DFT results

IrSnSe (space group #61), (001) surface plane, against: InP by band alignment in G0W0 (on r2SCAN's bands) (remark: about 0.6 eV more on a face of like energy) -> G0W0 conduction band offset relative to InP for the most stable surface -0.19 eV